## titanium monoxide (TiO) in P6_3/mmc, No. 194
r2SCAN results
remark: doubtful: it includes the strain energy of another functional's geometry
total-energy difference E − E_C2/m: 51.39 meV/atom

## selenium (Se) in Pm-3m, No. 221
PBE+D3(BJ) results
total-energy difference E − E_C2/m: 2.23 meV/atom

## zirconium dioxide (ZrO2) in Pnma, No. 62
MACE-MPA-0 (machine-learned potential) results
total-energy difference E − E_C2/m: 73.27 meV/atom

## rock-salt InSe in Fm-3m
LDA results
remark: doubtful: it includes the strain energy of another functional's geometry
total-energy difference E − E_C2/m: 22.23 meV/atom